First-principles data

vdW-DF3-opt1 run on HfSnPt2S8 [P2/m, no. 10] finished: formation energy = -0.79 eV/atom
hybrid DFT (HSE06) run on Mg2PbCl6 [P-31m], -1.5% biaxial strain in the (0001) plane finished: calculated band gap = 5.23 eV
DFT (r2SCAN) run on MgCd3Se2Te2 [Cmm2, no. 35] finished: lattice constant a = 8.933 Å, lattice constant b = 8.940 Å, lattice constant c = 6.290 Å, density = 5.122 g/cm³, mean distance to the nearest neighbour = 2.676 Å
DFT (r2SCAN) run on PbGe2Se2Te [P3m1, no. 156] finished: formation energy = -0.25 eV/atom
DFT (r2SCAN) run on zinc-blende MgTe, -1.5% [111] uniaxial strain finished: median energy of the optical transitions = 5.541 eV, energy relative to the unstrained cell = 1.152 meV/atom, uniaxial stress, positive in tension = -0.738 GPa
SCAN run on Mn3PtNi2 [Cmmm, no. 65] (remark: not the ground state) finished: calculated band gap = 0.00 eV
OFR2 run on Ag4Cu3Al [I4/mmm, no. 139] finished: formation energy = 0.04 eV/atom
DFT (r2SCAN) run on FePtNi14 [Amm2, no. 38], -2.25% isotropic strain within the (100) plane finished: volume = 10.7 Å³/atom
PET-MAD-S 1.6 (machine-learned potential) run on ScInCS [P2/m, no. 10] finished: volume = 16.0 Å³/atom
DFT (LDA) run on ordered Zr0.2Ti0.8S2 [P-3m1, no. 164] finished: volume = 18.0 Å³/atom
DFT (PBEsol) run on RbLiMoO4 [P63] finished: volume = 17.9 Å³/atom
DFT (r2SCAN) run on CaNi2Pd2Ga6 [Amm2, no. 38] finished: lattice constant a = 3.906 Å, lattice constant b = 7.140 Å, lattice constant c = 12.43 Å, density = 7.558 g/cm³, mean distance to the nearest neighbour = 2.525 Å
hybrid DFT (HSE06) run on SiSe [P63mc] finished: calculated smallest direct gap = 1.282 eV
DFT (r2SCAN) run on CrRh3 [Pm-3m], -1% biaxial strain in the (001) plane (remark: doubtful) finished: energy relative to the unstrained cell = 3.460 meV/atom, mean in-plane stress, positive in tension = -3.985 GPa
rVV10 run on C8H9ClN2O3 [P-1] finished: calculated smallest direct gap = 3.119 eV
SCAN0 run on Rb3Na3Cd6AsP5 [P31m, no. 157] finished: calculated smallest direct gap = 1.681 eV